First-principles data

DFT (r2SCAN) run on Y3Ag4Si4 in Immm finished: first-neighbor distance r(Si–Si) = 2.33 Å, minimum Ag–Si interatomic distance = 2.42 Å, minimum Y–Si interatomic distance = 3.10 Å, minimum Y–Ag interatomic distance = 3.14 Å
DFT (r2SCAN) run on elpasolite Cs2NaBiF6 finished: Bader partial charge averaged over Cs sites = 0.91 e, Bader partial charge averaged over Na sites = 0.91 e, Bader partial charge averaged over Bi sites = 2.19 e, Bader partial charge averaged over F sites = -0.82 e